Simulation summary

Crystal; System; Method; Remark; Result
amorphous InGaZnO4 of low density (5.53 g/cm³); O atom (bonded to 1 In, 2 Ga and 1 Zn at 1.83 to 2.24 Å), defect-free, quenched sample 2; HSE06 on r2SCAN geometries; "such values missed their lab check; a learned potential made the glass"; ¹⁷O QCC (C_Q) -3.25 MHz
amorphous In-Ga mixed oxide with a molar In-to-Ga ratio of 1:1; "O atom (bonded to 2 In and 1 Ga; 3.16 Å from the defect) at interstitial H (charge -1; as H on metal; nearest metals In at 1.8 Å, Ga at 2.7 Å, In at 2.8 Å, Ga at 2.9 Å and Ga at 3.1 Å)"; r²SCAN; "such values missed their lab check; a learned potential made the glass; usually not the lowest form at this charge"; "¹⁷O QCC (C_Q) 5.22 MHz; η (EFG) 0.59"